Simulation summary

PBE+D4 predicts that a (0 0 1) slab of rock-salt AlN (10.1 Å slab) has an electron affinity of 1.32 eV. In experiments on AlN (P63mc), the electron affinity is 1.9 eV.

DFT-LDA gives a (1 1 0) slab of Hf2MnCo (space group #123) (8.8 Å slab) (remark: doubtful: it includes the strain energy of another functional's geometry) a surface energy γ of 2.74 J/m².

GGA-PBEsol predicts that neutral antisite Lu on the Ni sublattice (LuNi) in half-Heusler LuNiBi (24-atom supercell) has a mean outward relaxation of the nearest neighbours around the defect of 0.203 Å and a largest displacement magnitude among host-lattice atoms of 0.337 Å.

HSE06@PBE predicts that a sheet of Pb4SSe2Te (space group Cm) (1 layer) (remark: doubtful) has an electron affinity of 3.12 eV.

GGA-PBE gives Li2PtOsO6 (space group #148) a unit-cell parameter a of 5.138 Å and a length of lattice vector c of 13.35 Å.

GGA-PBEsol gives a (10-10) slab of ScInF6 (space group #148) (4.9 Å slab) a nearest-neighbor distance averaged over all atoms of 1.986 Å and a shortest interatomic contact of 1.807 Å.

GGA-PBEsol predicts that a (100) film of LiFeAs (approximately 8 Å thick) has a density of states within about 0.2 eV of the Fermi energy of 0.689 states/eV per atom, a degree of spin polarisation around EF of -30.35 % and a largest on-site spin moment of 2.047 μB.

HSE06@PBE gives a (0 1 0) slab of fergusonite LuTaO4 (space group #15) (5.4 Å slab) a theoretical smallest valence-to-conduction band gap at the same k-point of 5.652 eV.

vdW-DF-cx predicts that a (1 0 0) slab of AuCuIn4 (space group #97) (13.6 Å slab) (remark: doubtful: it includes the strain energy of another functional's geometry) has a surface energy γ of 0.88 J/m².

MACE-MPA-0 (machine-learned potential) gives Sb substituting for Si (next to 4 Al, 2 In and 3 Mg) in MgInAl2Si2 (space group Pmn21) (1 in 8) a substitutional energy of 0.03 eV.

GGA-PBEsol gives PbGe2Si3C6 (space group #157) an atomic volume of 11.9 A^3/atom.

GGA-PBEsol gives Li3AlGa2S3Se3 (space group #8) an atomic volume of 17.3 A^3/atom.

GGA-PBE predicts that a (1 0 0) slab of CoNiGeSi (space group #4) (9.1 Å slab) has a nearest-neighbor distance averaged over all atoms of 2.342 Å, a film thickness (nucleus to nucleus) of 7.908 Å and a shortest interatomic contact of 2.291 Å.

MS2 gives a (1 1 0) slab of TiPdSi2 (space group #26) (8.8 Å slab) (remark: doubtful: it includes the strain energy of another functional's geometry) a surface energy γ of 1.13 J/m².

PBE+D3(BJ) predicts that SnSSe (space group #12) has a unit-cell parameter a of 13.48 Å, a length of lattice vector b of 3.757 Å, a length of lattice vector c of 6.489 Å and a conventional unit-cell parameter β of 117.9 °.

GGA-PBE gives the (110) surface of rock-salt PbSe (space group Fm-3m) (10.9 Å film) an ionization potential (IP) of 4.48 eV.